Simulation summary

AlTaO4 [I41md] / GGA-PBEsol / theoretical lowest direct band-gap energy E_dir: 2.615 eV